Calculated properties

With r²SCAN, we obtain for O vacancy in the vicinity of the a-InGaZnO4/a-SiO2 interface (1.2 Å into the amorphous InGaZnO4 from interface 2) (remark: one site in one model; one charge is only metastable; the glass itself may hold the carrier; includes a wider rearrangement of the stack; a lower structure may be missing; the same calculation in HSE06 missed its lab check) a transition level above valence band of amorphous InGaZnO4 (+2/+1) of 1.67 eV.